DFT results

1. Mg₃RhCu (Cmcm, no. 63): r2SCAN EFG tensor eigenvalue V_zz for Rh -1.45 ×10²¹ V/m², Rh quadrupolar asymmetry parameter η_Q 0.26, EFG tensor eigenvalue V_zz for Cu 0.45 ×10²¹ V/m², Cu quadrupolar asymmetry parameter η_Q 0.24, abs(C_Q) for Cu 2.38 MHz, highest Cu NQR frequency 1.20 MHz